{"formula": "Br2Mn", "case": "two-dimensional crystal, both in-plane lattice constants changed by +1%", "xc": "r²SCAN0", "theoretical E_g [eV]": 5.74}